orthorhombic ordered In0.25Ga0.75As (space group Amm2, no. 38) (under biaxial strain of +3% in the (001) plane) was studied in SevenNet-0 (machine-learned potential), where its softest optical mode frequency at q = 0 (negative if unstable) equals 57.92 cm⁻¹.

Within PBEsol, In4Se3S (space group Pm-3m) (+1.5% uniaxial strain along [111]) is found to have a volume per atom of 24.0 Å3/atom.

Within PBE, tetragonal HfGeO4 (space group P-4m2, no. 115) (at 20 GPa) is found to have an a-axis lattice constant of 3.365 angstrom, a c lattice constant of 5.169 angstrom and a density of 8.940 g/cc.

Within PET-MAD-S 1.6 (machine-learned potential), tetragonal ZrTaC2 (space group P4/mmm, no. 123) (under biaxial strain of -0.8% in the (001) plane) is found to have a volume per atom of 11.9 Å3/atom.

Within PBEsol, rhombohedral ZrSi4C3Ge2 (space group R3m, no. 160) (at 3 GPa) is found to have an a-axis lattice constant of 3.039 angstrom, a c lattice constant of 51.57 angstrom, a density of 4.649 g/cc, an average nearest-neighbor distance of 2.083 angstrom, a shortest C–neighbor distance in the first coordination shell of 1.846 angstrom and a longest C bond length in the first coordination shell of 1.915 angstrom.

orthorhombic NbTi3O8 (space group Pmm2, no. 25) ([010]–[100] shear strain: +6.75%) was studied in PBEsol (remark: doubtful), where its DOS near E_F (about ±0.4 eV) equals 0.319 states/eV per atom.

Within PET-OMAD-S (machine-learned potential), LiCuIn2Se4 (space group I-4) (-2.4% biaxial strain in the (001) plane) is found to have an elastic strain energy of 4.246 meV atom⁻¹ and a mean in-plane stress (negative in compression) of -1.178 GPa.

orthorhombic Ba3TaTi2O9 (space group Cmmm, no. 65) (-0.5% axial strain in the [001] direction) was studied in PBEsol, where its volume per atom equals 12.9 Å3/atom.

Within BLYP, trigonal ordered MgS0.5Se0.5 (space group P3m1, no. 156) (at 2 GPa) is found to have a m_h* (harmonic average over directions) of 0.677 mₑ.

TaSi (space group P63/mmc) (at 3 GPa) was studied in LDA, where its softest optical mode frequency at q = 0 (negative if unstable) equals 64.18 cm⁻¹.

Within r2SCAN, orthorhombic MgZnH3F (space group Amm2, no. 38) is found to have a m_h* (harmonic average over directions) of 0.655 mₑ.

Within PW91, trigonal Pb6O (space group P-31c, no. 163) (under biaxial strain of -2% in the (0001) plane) is found to have a DOS near E_F (about ±0.4 eV) of 0.435 states/eV per atom.